Simulation summary

OH-terminated amorphous Al2O3 (7.2 OH nm⁻²), reaction W(CO)6 → W(CO)5* + CO, surface cell area 1.11 nm²
functional: HSE06-D3(BJ)//r²SCAN+rVV10
remark: r2SCAN+rVV10 missed its lab check on barriers; includes a surface proton's move; one patch of a glass that a learned potential made; other bonds change too; the slab has a lower form
energy barrier with respect to the adsorbed state: 1.38 eV

wurtzite Ga0.67Sc0.33N(0001) film sandwiched between N-terminated TiN(111) electrodes under short-circuit conditions, rock-salt TiN strained to fit a film 8 cation layers thick, ordered alloy with the less common cation in zigzag chains, sharp interfaces, single domain, polarized away from the interface in question
functional: r²SCAN+rVV10
remark: not checked against measurements
N_contacts/A for N(film)–Ti(electrode): 3.5 per nm²
min. contact length (film N to electrode Ti): 2.68 Å
mean contact distance between the film's nitrogen and the electrode's titanium atoms: 2.68 Å
N_contacts/A for Sc(film)–Ti(electrode): 10.6 per nm²
min. contact length (film Sc to electrode Ti): 3.35 Å
mean contact distance between the film's scandium and the electrode's titanium atoms: 3.48 Å

gas-phase dissociation SnCp2 → SnCp + Cp
functional: r²SCAN-D4//ωB97X-D3(BJ)
remark: not checked against measurements
dissociation energy at 0 K: 2.62 eV

(010) 180° DW in polar Pca21-phase Hf0.5Zr0.5O2, with the tetragonal pattern reversed and the polar layers in register, which is locally Pbca, cations ordered in planes that alternate along a
functional: r²SCAN+rVV10
remark: not checked against measurements
calculated Eg (of a single domain, on the supercell's k-mesh): 4.62 eV
calculated Eg (with the walls, on the supercell's k-mesh): 4.51 eV
upward shift of the valence band top from its single-domain position: -0.01 eV
conduction band offset relative to a single domain: -0.11 eV

gas-phase reaction GaH2(SiMe3) → GaH + SiHMe3
functional: ωB97M-V//PBE0-D3(BJ)
remark: not checked against measurements
heat of reaction at 298 K (ΔH, negative if exothermic): 53.8 kJ/mol
reaction free energy at 298 K and 1 bar: 19 kJ/mol
reaction free energy at 500 K and 1 bar: -5 kJ/mol
reaction free energy at 700 K and 1 bar: -29 kJ/mol

SrCa2In2Ge in Cmcm, r²SCAN geometry, a < b < c setting
functional: PBEsol + Boltzmann transport with a constant relaxation time
remark: the same calculation in r2SCAN missed its lab check on Hall coefficients for a constant mean free path; so anisotropic that a polycrystal's value can lie far from the mean
ordinary Hall coefficient for B ∥ a and ωcτ ≪ 1 at 295 K (RH < 0 for electrons): 14.1 ×10⁻¹⁰ m³/C
weak-field ordinary Hall coefficient at 295 K with the magnetic field along the b axis: -4.15 ×10⁻¹⁰ m³/C
ordinary part of the weak-field Hall coefficient at 295 K for H//c (RH < 0 if electron-like): -10.4 ×10⁻¹⁰ m³/C
direction-averaged ordinary low-field Hall coefficient RH at 295 K (negative for electrons): -0.174 ×10⁻¹⁰ m³/C

tantalum metal (Ta) in Im-3m, chlorine hopping between interstitial positions
functional: r²SCAN+rVV10 on rescaled r²SCAN geometries
remark: not checked against measurements
activation barrier for 3D migration neglecting zero-point vibrational energy: 1.11 eV
3D diffusion barrier with r2SCAN zero-point correction: 1.10 eV

(Lu, F) co-doped anatase TiO2 (1 Lu_Ti + 1 F_O in 8 f.u.), lowest arrangement found, stress-free, space group Cmm2, the ideal anatase cell's axes a ≤ b, single domain at 0 K and fixed strain
functional: r²SCAN+rVV10 with PBEsol's Born charges and ε∞
remark: this method missed its lab check; the cell is polar, so this may be a frozen ferroelectric's response
ΔD/(ε0 ΔE) along b between E = ±1 MV/cm: 96.6
induced polarisation along the b axis at 1 MV/cm: 8.47 μC/cm²
Wst (1 MV/cm, E ∥ b): 3.83 J/cm³

one He atom on free-standing monolayer h-BN with a ten-atom hole (two fused rings) whose 8 rim atoms each carry one H, the relaxed defect's two sides differ, and one is called the upper, at the transition state for passing through
functional: HSE06-D3(BJ) on r²SCAN+rVV10 geometries
calculated gap between the highest occupied and lowest unoccupied states at Γ for a sheet supercell of 94 atoms: 5.63 eV

vacancy-compensated B-doped Pca2₁ HfO2, B on 12.5% of cation sites and vacancies on 3.12% of O sites, 0 GPa, one Hf28B4O62 quasirandom supercell, lowest of the unconstrained ferroelectric switching paths found, 32 formula units
functional: DFT (PBEsol)
remark: not checked against measurements; the saddle is unconfirmed
ΔEsw (switching barrier): 48.4 meV per formula unit

bare Mo(110), tricarbonyl(cycloheptatriene)molybdenum adsorbed on a full inhibitor layer of aniline (bound by aniline → C6H6N* + ½ H2; 2.6 per nm²), less one molecule per cell,, 1.54 nm² cell
functional: transition-state theory on optB88-vdW//r²SCAN+rVV10
remark: not checked against measurements; the adsorbed molecule has taken so much charge that it has all but reacted; with estimated vibrations
Arrhenius Ea for molecular desorption at 250 °C: 4.64 eV
log10 of the rate coefficient for molecular desorption in s⁻¹ at 150 °C: -34.0
log10 of the rate coefficient for molecular desorption in s⁻¹ at 250 °C: -23.4
log10 of the rate coefficient for molecular desorption in s⁻¹ at 350 °C: -16.2

(2×1)-reconstructed Si(100) surface with one Si–OH and one Si–H per dimer, all Si–OH on the same side of the row, C atom (in C2HF3O2; bonded to 2 O and C, and to Si of the surface) of reacted CF3COOH (inserted into a surface Si-Si bond), coverage = 0.85/nm2
functional: PBEsol ΔSCF on r²SCAN+rVV10 geometries
remark: not checked against measurements; other products may be lower
C 1s binding energy shift relative to C bonded to 2 O and C in gas-phase CF3COOH: -3.99 eV

freestanding (110)-oriented cubic fluorite CeO2 (Fm-3m) film 4 cation layers thick, bare surfaces
functional: one-shot HSE06 on r²SCAN+rVV10 orbitals and geometries
remark: this method missed its lab check; the k-mesh can miss a band edge
ionisation energy I from bulk Ev (mean of top and bottom faces): 6.08 eV

glassy InGaZnO4, Ga atom (bonded to 4 O; 3.71 Å from the defect) at an O vacancy holding two H (charge +2; as one H on metal and a hydroxyl; the missing O was bonded to 2 In, 1 Ga and 1 Zn; nearest metals Ga at 2.0 Å, In at 2.2 Å, Zn at 2.5 Å, In at 2.5 Å and Zn at 3.2 Å)
functional: LAK on r²SCAN geometries
remark: such values missed their lab check; a learned potential made the glass
quadrupole interaction constant C_Q of the ⁷¹Ga nucleus: -20.5 MHz

the gas-phase dissociation Mo(CO)(NO)⁺ → Mo(CO) + NO⁺
functional: ωB97M-V//ωB97X-D3(BJ)
remark: not checked against measurements; unsure, as CCSD(T) disagrees; spin-contaminated
ΔE of dissociation at 0 K: 5.01 eV

initially bare monoclinic HfO2(-111), after replacing 1.5 O per nm² by 2 Cl each, reaction O(surface) + Cl2(g) → 2 Cl(surface) + 1/2 O2(g), 1.31 nm² cell
functional: r²SCAN+rVV10
remark: not checked against measurements
avg. reaction energy, zero to current coverage: -1.77 eV

thermal ALD of MoSi2 on Si-terminated tetragonal MoSi2(112) from MoH2Cp2, then SiH3Cl, doses: 10 Pa for 2 s then 100 Pa for 10 s, with 5 s purges
functional: a mean-field microkinetic model on r²SCAN+rVV10//rev-vdW-DF2 (worse than guessing on published processes)
remark: this model missed its lab check; growth from the precursor alone may be false; the model has no sink for the precursor's carbon, so any that stays limits growth; some by-products' volatility is assumed; saturation is unsure, as dense layers rebuild the surface; no growth of MoSi2, with solid SiC favoured; that may be false, as this functional puts deposition too far uphill
net areal density of Mo atoms added per cycle at 400 °C: 0.00 atoms/nm²
net areal density of Si atoms added per cycle at 400 °C: 0.00 atoms/nm²

electron-impact cracking of TaO(NH2)2 gas to TaO(NH2)⁺ + NH2 + 2e⁻
functional: ωB97M-V//ωB97X-D3(BJ)
remark: not checked against measurements
thermochemical threshold at 0 K: 11.89 eV

wurtzite ZnO in P63mc, Hf on Zn's site, charge +2
functional: r2SCAN meta-GGA
minimum principal value of the onsite force-constant tensor Φii of the hafnium atom: 28.0 eV/Å²
on-site force constant of Hf along the intermediate principal axis: 34.3 eV/Å²
on-site force constant of Hf along the stiffest direction: 34.3 eV/Å²

cubic strontium titanium oxide in Pm-3m, carbon-for-oxygen substitution (C_O)
functional: r²SCAN with HSE06 band edges
remark: a further charge may be stable
upper limit of the stable charge-state range: 4 e
lowest stable defect charge state: -2 e

monoclinic zirconium oxide in P21/c, arsenic-for-zirconium substitution (As_Zr), q = 0, S = 1/2, approximately C1 symmetry
functional: HSE06 hybrid DFT
remark: this charge is never the stable one
net spin magnetization summed over all As sites: 0.35 electrons
net spin magnetization summed over all O sites: 0.63 electrons
net spin magnetization summed over all Zr sites: 0.02 electrons

bare (0001) face of ruthenium, tetrakis(dimethylamido)hafnium adsorbed on a full inhibitor layer of benzaldehyde (bound by benzaldehyde → C7H5O* + ½ H2; 2.5 per nm²), surface cell area 1.57 nm²
functional: transition-state theory on optB88-vdW//r²SCAN+rVV10
remark: not checked against measurements; with estimated vibrations
Arrhenius Ea for molecular desorption at 250 °C: 0.99 eV
log10 of the rate coefficient for molecular desorption in s⁻¹ at 150 °C: 7.3
log10 of the rate coefficient for molecular desorption in s⁻¹ at 250 °C: 9.6
log10 of the rate coefficient for molecular desorption in s⁻¹ at 350 °C: 11.1

Si0.5Ge0.5(100)-(2×1), with one H on each dimer atom, etch step H(g) → H (on its neighbour Ge), with the surface's Ge-Ge parted (the first reaction of H• near the Si-Ge back bond of (*Ge)(*Si)SiH2; once the site has reacted with 1 H2), at a site where one Ge atom starts bonded to Si at 2.39, Ge at 2.43, Ge at 2.44, Ge at 2.45 Å, 1.22 nm² cell
functional: rev-vdW-DF2//r²SCAN+rVV10
remark: not checked against measurements; one random arrangement of the alloy
reaction energy referenced to the separated reactants: -1.04 eV

gaseous Ru(NH3), name: ammineruthenium
functional: B2GP-PLYP-D3(BJ)//ωB97X-D3(BJ)
remark: the singlet is spin-contaminated, so the true gap may differ much; a ground state's spin is unsure
electronic energy of the S = 0 state relative to the S = 2 state: 0.43 eV